Crystal & Space group & Functional & Specific isochoric heat capacity c$_v$ at T = 298 K [J/(g K)] \\
\hline
Bi1 S1 Sb1 Te2 & R3m, No. 160 & r²SCAN+rVV10 & 0.197 \\